DFT results

the aqueous cleavage of the Ga-O bond of Ga(OH)2(H2O)-OZn(OH)(H2O)2 (a cluster model of an oxide of In, Ga, Zn or Sn, such as IGZO or ITO) by oxalic acid, 3 further explicit waters, etchant at 1 mol/L, a path on which the metal first binds the new group by PBE0-D3(BJ)/SMD//B3LYP-D4 (remark: this method missed its lab check; in ωB97M-V/SMD it lies below a neighboring minimum, so is no barrier from that side; includes the metal's uptake of water; the metal may hold too few waters; forms with a further bridge, which can be much lower, were left out) => ΔG‡ for H transfer via TS3 measured from the separated reactants at 25 °C -50.1 kJ/mol
the reaction CH3CCHC(CH3)O* → CH3CCHCCH3* + O* on Al/Ni-terminated NiAl(110) by RPBE//rev-vdW-DF2 => intrinsic activation energy of the surface step, from the adsorbed reactant 0.41 eV